Calculated properties

Crystal  Space group  Method  Theoretical smallest direct gap [eV]
Zn6TiO8  Fm-3m  GGA-PBEsol  1.359
TeSeO₆  R-3  LDA  1.209